Calculated properties

* Be2Mg2STe3 (space group P-4m2): MACE-MPA-0 (machine-learned potential) bulk modulus K 48 GPa
* BaInN (space group P4/nmm): PET-MAD-S 1.6 (machine-learned potential) bulk modulus K 52 GPa
* ScAgCd2 (space group Fm-3m), lattice parameters set to ScAgZn2 values: DFT-LDA (remark: without LO-TO splitting) maximum zone-center phonon frequency (no LO-TO splitting) 295 cm^-1
* Hf3VSi2 (space group Cmmm): PBEsol+DMFT largest long-lived d-shell local moment in the paramagnetic state 0.313 μB, instantaneous d-shell moment (maximum over sites) 1.834 μB, m*/m_band 1.129